a free-standing (111) film of 2 cation layers cut from non-polar orthorhombic (Pbcn) HfO2, indexed on a 4.9 × 5.7 × 5.2 Å cell, bare by r²SCAN+rVV10 (remark: not checked against measurements; the k-mesh can miss a band edge) → ionisation potential averaged over the two faces 7.09 eV, electron affinity E_vac − EC (avg. of both sides) 2.71 eV, calculated Eg (counting any surface states) 4.4 eV
freestanding (010)-oriented monoclinic ZrO₂ (P21/c) thin film with a thickness of 6 cation layers, surface loading of 3 H₂O for every 27 Å² of each face by HSE06 on r²SCAN+rVV10 geometries (remark: not checked against measurements; some molecules are loosely bound and turn easily; sensitive to the arrangement of H; the k-mesh can miss a band edge) → ionisation potential averaged over the two faces 6.60 eV, electron affinity E_vac − EC (avg. of both sides) 1.22 eV, calculated Eg (counting any surface states) 5.4 eV
a free-standing (001) film of 2 cation layers cut from non-polar orthorhombic (Pbcn) Hf0.5Zr0.5O2, indexed on a 5.0 × 5.7 × 5.2 Å cell, Hf and Zr in alternate planes, bare by r²SCAN+rVV10 (remark: not checked against measurements; the film left that phase as it relaxed, and what it became depends on the search; the k-mesh can miss a band edge) → ionisation potential averaged over the two faces 7.09 eV, electron affinity E_vac − EC (avg. of both sides) 2.42 eV, calculated Eg (counting any surface states) 4.7 eV